formula & space group & system & theory & remark & result \\
\hline
wurtzite AlN & - & H$_\text{i}$-H$_\text{i}$ associate, defect charge 0, point group C3v & DFT (r2SCAN) & - & H-H bond distance at the defect site 0.737 Å; total spin magnetic moment 0 Bohr magnetons \\
beta-Si$_3$N$_4$ & P6$_3$/m & H$_\text{i}$-H$_\text{i}$ associate, C3h-symmetric defect, net charge 0 & HSE06 at r2SCAN's lattice & - & H-H bond distance at the defect site 0.737 Å \\
Ge-I & - & H$_\text{i}$-H$_\text{i}$ associate, at the experimental lattice constant, q = 0, point group Cs & DFT (r2SCAN) & the cell may be too small & bond length r(H–H) in the defect center (64-site supercell, one k point) 0.754 Å; total spin magnetic moment 0 Bohr magnetons \\